At the r2SCAN level, a B<sub>i</sub> center in CoSi<sub>2</sub> (Fm-3m) (kick-out configuration with B on the Co site, in equilibrium with 1 bar B<sub>2</sub>H<sub>6</sub> and 1 bar H<sub>2</sub>, provided no compound precipitates) (remark: not checked against measurements; the lowest interstitial has a host atom off its site, which may take a high barrier to reach; in the undisturbed crystal it would dissolve less, bind to vacancies much more strongly and perhaps move faster) shows a log10 of the boron solubility (atoms per host atom) at 100 °C of -3.4.